Zn₂Rh₃Ta in Cmmm, No. 65 | r²SCAN | atomic volume 14.2 Å³ per atom
La₄SrSb₅ in Immm, No. 71 | r2SCAN+rVV10 | mean imaginary part of the interband dielectric function from 800 to 2500 nm 10
MoCsP₂O₇ in P2₁/c, No. 14 | r2SCAN+U | average Bader volume of Cs 34.4 Å^3 | average Bader volume of Mo 12.8 Å^3 | average Bader volume of P 2.8 Å^3 | average Bader volume of O 15.8 Å^3
AmCu₂Ac₃O₈ in P4mm, No. 99 | r²SCAN | first-neighbor distance r(Cu–O) 2.02 Å | first-neighbor distance r(Am–O) 2.34 Å | first-neighbor distance r(Ac–O) 2.43 Å
VInSbF₆ in P3, No. 143 | r2SCAN+U+rVV10 | hull distance 248 meV atom⁻¹ | crystallographic density Dx 4.59 g cm⁻³ | SOC-corrected formation energy -2.415 eV per atom
HfTl₃Sb₃Se₈ in R3̄m, No. 166 | r2SCAN+rVV10 | antimony 5p occupation number per atom 2.4 | selenium 4p occupation number per atom 4.5 | mean energy of the filled selenium 4p states measured from the valence band edge -2.68 eV
ZrSiSb₂ in Pm, No. 6 | r²SCAN | atomic volume 22.5 Å³ per atom
ZnPd₁₂Mn₃ in P4/mmm, No. 123 | r²SCAN | manganese 3d occupation number per atom 5.4 | occupied Mn 3d band center relative to the Fermi level -2.93 eV | palladium 4d occupation number per atom 9.4 | occupied Pd 4d band center relative to the Fermi level -2.68 eV | zinc 3d occupation number per atom 10 | occupied Zn 3d band center relative to the Fermi level -7.02 eV